product complex of the gas-phase ligand exchange Rh(acac)(cod) + AlH3 → RhH(cod) + AlH2(acac), singlet; acac: acetylacetonate, cod: 1,5-cyclooctadiene by ωB97X-D3(BJ) => Rh–O distance (bond broken in the reaction) 3.40 angstrom, Mayer bond order of the reaction's scissile Rh–O bond 0.00, Al–H distance (bond broken in the reaction) 1.92 angstrom, Mayer bond order of the reaction's scissile Al–H bond 0.34, Rh–H distance (bond formed in the reaction) 1.64 angstrom, Mayer bond order of the new Rh–H bond made by the reaction 0.62